[r2SCAN+rVV10] LaAsSe (P21/m): small-sphere absorption in water over the 400–700 nm range = 8.4 μm²/μm³, small-sphere absorption in water over the 700–1350 nm range = 3.0 μm²/μm³
[DFT-r2SCAN] La2BC2 (C2/m): B–C nearest-neighbor distance = 1.48 Å, La–C nearest-neighbor distance = 2.52 Å
[r2SCAN+U] Ca2CoPoO6 (P21/c): principal component of the electric field gradient at the calcium site = -2.64 ×10²¹ V/m², quadrupole asymmetry parameter for calcium = 0.40, absolute value of eQV_zz/h at the calcium nucleus = 2.60 MHz, position of the highest-frequency peak in the calcium NQR spectrum = 0.549 MHz, principal component of the electric field gradient at the cobalt site = 8.78 ×10²¹ V/m², quadrupole asymmetry parameter for cobalt = 0.33
[DFT-r2SCAN] Zn2InGa6 (C2/m): imaginary dielectric function ε2 (interband only) at 3 eV = 9.2, imaginary dielectric function ε2 (interband only) at 5 eV = 2.1